[rev-vdW-DF2] N adlayer on the Si-terminated TaSi2(10-12) surface, cell cross-section 1.53 nm^2: surface work function at 0.7 adsorbates/nm² = 4.92 eV, Δq_Bader per adsorbate (mean, negative for electron gain) at 0.7 nm⁻² = -1.70 e, surface work function at 2.0 adsorbates/nm² = 4.90 eV, Δq_Bader per adsorbate (mean, negative for electron gain) at 2.0 nm⁻² = -1.71 e
[r²SCAN+rVV10] α-cristobalite SiO2(101) surface with a single-silanol density of 4.9 nm⁻², reaction O-InMe2* + O3 → O-InMe(OOOMe)* (oxidant's insertion; following O-H* + InMe3 → O-InMe2* + CH4; the grafted In is bonded to one O and one OH of the surface), periodic surface cell, 1.63 nm²: d(In–O) at the TS (bond formed) = 2.19 Å, d(C–O) at the TS (bond formed) = 2.57 Å, TS bond length of the In–C bond that is cleaved = 2.76 Å, lower bound on the size of the imaginary frequency along the reaction coordinate at the TS = 107 cm⁻¹
[HSE06 on r²SCAN+rVV10 geometries] wurtzite-structure AlN with 6.25% cation-site occupancy by silicon and 2.08% charge-compensating metal-site vacancies, (0001) film, equibiaxial strain +2%, one SQS realization, cell contents Al44Si3N48 (remark: this method missed its lab check): computed band gap (counting any defect levels) = 3.90 eV
[RPBE//rev-vdW-DF2] step with initial state cyclo[C(CHC)CHCHCHCH]* and final state CHCHCHCHCCHC* on Ru (10-11) (remark: not checked against measurements): reaction energy with each species adsorbed separately = 0.21 eV
[r²SCAN+rVV10] hydroxylated m-HfO2(-111) (2.3 terminal OH/nm², 2.3 bridging OH/nm², 2.3 H2O/nm²), etch step HF(g) → F (on 1 Hf) + H (on 1 O) (HF splitting its H-F bond, starting over Hf and O), 1.31 nm^2 surface supercell: ZPE correction to the adsorption energy before reaction = 0.04 eV, ZPE correction to the reaction energy (separated reactants → product) = 0.09 eV
[hybrid DFT (HSE06)] missing O atom with S added, near the boundary of amorphous SiO2 on amorphous InGaZnO4 (model 2), 2.3 Å into the a-InGaZnO4 from interface 1 (remark: one site in one model; shallow levels aren't counted; includes a wider rearrangement of the stack): stable defect charge at E_F − E_V = 0, with E_V that of a-InGaZnO4 = 2 e, thermodynamically stable charge state for E_F at the a-InGaZnO4 CBM = 0.00 e
[LAK on r²SCAN geometries] amorphous form of In2O3, In atom (neighbours O at 2.05, 2.08, 2.12 and 2.33 Å; nearest metal In at 3.26 Å; 2.1 Å from the defect) with the most spin in its sphere at an O vacancy holding one H (charge 0; as H on metal; the missing O was bonded to 3 In; nearest metals In at 1.6 Å, In at 2.1 Å, In at 2.4 Å, In at 3.1 Å and In at 3.8 Å) (remark: not checked against measurements; a learned potential made the glass; the isotropic part lacks core polarization; this form is never the stable one in HSE06): isotropic hyperfine interaction with the indium-115 nucleus = 1568 MHz, A_min(¹¹⁵In) (hyperfine principal value of smallest magnitude) = 1500 MHz, ¹¹⁵In HFCC (intermediate-magnitude principal component) = 1502 MHz, ¹¹⁵In hyperfine coupling tensor principal component (largest in magnitude) = 1703 MHz
[r²SCAN+rVV10//rev-vdW-DF2] CH3N(CH)CH on the Al/Rh-terminated (110) surface of RhAl (remark: the same calculation in rev-vdW-DF2 missed its lab check): ΔE_f (vs. CH4(g), NH3(g), H2(g)) = 4.32 eV
[harmonic transition-state theory on RPBE//rev-vdW-DF2] reaction MoCp(CO)2(NO)* → Mo(cyclo[CCHCHCHCH])(CO)2(NO)* + H* on Mo(110) precovered with 11.4 H per nm², cell cross-section 1.75 nm^2 (remark: an adsorbed state may be short-lived; the barrier may be too high, as the path starts above the reactants' lowest state; may be too fast, as any rise to the separated fragments isn't counted): log10 k_f(200 °C) in s⁻¹ = -5.9, log10 k_f(300 °C) in s⁻¹ = -2.5, log10 k_f(400 °C) in s⁻¹ = -0.1
[detailed balance with unit sticking on optB88-vdW//rev-vdW-DF2] N2 on the Al/Co-terminated (110) surface of CoAl (remark: the same calculation in rev-vdW-DF2 missed its lab check on binding energies): log10 k_des(200 °C) in s⁻¹ = 6.6, log10 k_des(300 °C) in s⁻¹ = 8.1, log10 k_des(400 °C) in s⁻¹ = 9.1
[DFT-LDA] Zn0.67Mg0.33O with 8.33% cation-site Be doping in the layered-hexagonal (h-BN-type) phase, layers held planar, relaxed lattice parameters and positions (zero stress), one Zn28Mg16Be4O48 SQS, no configurational averaging (remark: not checked against measurements): relative energy with respect to the wurtzite phase = 80.2 meV per formula unit
[DFT (r2SCAN)] low-density non-crystalline InGaZnO4 (mass density 5.53 g/cm³), O atom (bonded to 3 In and 1 Zn; 3.47 Å from the defect) at interstitial H (charge -1; as a hydroxyl; nearest metals Zn at 2.4 Å, Zn at 2.6 Å, In at 2.8 Å, Zn at 3.2 Å and In at 3.3 Å) (remark: not checked against measurements; a learned potential made the glass; metals trap two of the electrons, and in HSE06 such forms are almost never as stable as charge +1; without the cell's charged background, about 0.2 eV higher per unit of positive charge; with the core hole its sign may differ): ΔE_B(O 1s, initial state) with respect to the pristine-film O average = -0.05 eV, change in the atom's initial-state O 1s binding energy on introducing the defect = -0.14 eV
[PBEsol ΔSCF on r²SCAN+rVV10 geometries] Si(100)-(2×1), with one H on each dimer atom, C atom (in C2H6N; bonded to 3 H and N; one of 2 alike) of the adsorbed product of the step Si-H* + HfCp(NMe2)3 → Si-NMe2* + HfH(C5H5)(NMe2)2, coverage 0.85 per nm² (remark: not checked against measurements; the product may have lower forms): C 1s core-level shift (CLS) from the C site with 3 H and one N as bonded neighbors in gas-phase Hf(C5H5)(NMe2)3 = -0.66 eV
[HSE06 (partly with r²SCAN force constants) + T-matrix] beta-trisilicon tetranitride (P6_3/m), interstitial B atom, charge state +1 (remark: not checked against measurements; the defect's scattering is probably a little low; a weak resonance can come from the cell's size; this method makes the pure crystal's conductivity far too high): phonon-scattering resonance frequency f_res = 5.2 THz
[hybrid DFT (HSE06)] GaN (gallium mononitride), Ti at the Ga position, charge 0, spin 1/2, about Cs symmetry, nucleus: N with 3 Ga at 1.94 Å and 1 Ti at 2.04 Å, 2.04 Å from the atom with the most spin: ¹⁴N isotropic hyperfine coupling constant = -3.72 MHz, ¹⁴N dipolar HFCC A_dip (A∥ = A_iso + 2A_dip) = 0.81 MHz, ¹⁴N nuclear quadrupole coupling constant = -1.48 MHz, η_EFG = 0.26, N↑ − N↓ in the atom's Voronoi cell = 0.018 electrons, site-projected net spin of s character (PAW sphere) = -0.001 electrons
[harmonic transition-state theory on r²SCAN+rVV10//rev-vdW-DF2] IrCl(CO)2* → Ir(CO)2* + Cl* on Ir(111) (remark: the same calculation in rev-vdW-DF2 missed its lab check on barriers): log10 k_f(200 °C) in s⁻¹ = 9.4, log10 k_f(300 °C) in s⁻¹ = 10.1, log10 k_f(400 °C) in s⁻¹ = 10.6, log10 of the reverse rate constant in s⁻¹ at 300 °C, per site at unit coverages = 10.5
[HSE06 on r²SCAN geometries] a-InZnO (In:Zn = 1:2), In atom (bonded to 5 O; 2.27 Å from the defect) at an O vacancy (charge +2; the missing O was bonded to 1 In and 3 Zn; nearest metals In at 2.3 Å, Zn at 2.4 Å, Zn at 2.5 Å, Zn at 2.7 Å and Zn at 3.3 Å) (remark: such values missed their lab check, which had only other elements; a learned potential made the glass): nuclear quadrupole interaction constant C_Q(¹¹⁵In) = 231 MHz
[DD-PBE0] nitrogen incorporated in place of oxygen in an amorphous oxide of In, Ga and Zn in the atomic ratio 3:2:1, host O site with Ga/Zn/In/In neighbours originally at 1.89/1.94/2.18/2.49 Å (remark: a learned potential made the glass; not checked against measurements, and a related check on crystals missed; one site in one model): energy of the oxygen vacancy filling reaction with half a molecule of N2 (defect charge 0 unfilled and -1 filled, Fermi level at the conduction band minimum, negative if favoured) = -0.43 eV, energy of the oxygen vacancy filling reaction with half a molecule of N2 (defect charge +2 unfilled and -1 filled, Fermi level at the conduction band minimum, negative if favoured) = -1.20 eV
[r²SCAN+rVV10] hydrogenated amorphous silicon carbon nitride (SiCN:H) with 21 at.% H (model composition Si46N32C26H28), one triplet O2 molecule, lowest-energy interstitial site of one cell, centre 2.18 Å from the nearest pristine host atom, shortest contact with the host O···H 2.04 Å, static configuration (remark: the glass is a bond-switching model; the search can miss sites where the gas takes an electron or reacts; for the intact gas, which may also react with the glass; the gas is partly an ion, which semilocal DFT favours; some of the gas's spin passes to the glass; another electronic state may be lower): sum of the net Bader charges of the molecule's atoms = -0.53 e, fraction of the gas-phase spin moment remaining localized on the molecule = 0.70, intramolecular bond distance = 1.295 Å, displacement of the most displaced atom of the amorphous host = 0.24 Å, distortion energy of the glass matrix = 0.22 eV
[DD-r²SCAN] C (carbon) (Fd-3m), substitutional F, most favourable atomic arrangement for each defect charge: ε(0/-) − E_v = 3.80 eV, pressure coefficient of the (0/-1) charge transition level with respect to the valence band edge = 2 meV/GPa, shift per unit pressure of the (0/-1) trap depth measured from the conduction band edge, E_C − E_T = 4 meV/GPa
[r²SCAN-D4//ωB97X-D3(BJ)] reaction BF3(NH3)(g) → BF3(g) + NH3(g) (remark: not checked against measurements): BDE(0 K) = 0.87 eV
[PBEsol on rescaled r²SCAN geometries] Rh (Fm-3m), free-standing 0.66 nm thick (111) film, 3 atomic layers, with 8 H atoms/nm² adsorbed in an ordered layer on the top face, 300 K, current along [1-21] (remark: not checked against measurements; functionals differ widely on its moments): width-normalized ballistic conductance at ΔE_F = -0.2 eV = 17.0 G₀/nm, width-normalized ballistic conductance at ΔE_F = -0.1 eV = 16.4 G₀/nm, width-normalized ballistic conductance at ΔE_F = +0.1 eV = 15.6 G₀/nm, width-normalized ballistic conductance at ΔE_F = +0.2 eV = 15.9 G₀/nm
[DFT (r2SCAN)] In-Ga-Zn oxide (amorphous, 10:1:1 metal atomic ratio), In atom (bonded to 6 O at 2.04 to 2.52 Å), defect-free, melt-quenched sample 3 (remark: such values missed their lab check, which had only other elements; a learned potential made the glass): nuclear quadrupole interaction constant C_Q(¹¹⁵In) = -339 MHz, quadrupolar asymmetry = 0.51
[r²SCAN-D4//ωB97X-D3(BJ)] gaseous CHFCl2, name: dichlorofluoromethane (remark: not checked against measurements): EA_ad (anion is a loosely bound fragment complex) = 0.90 eV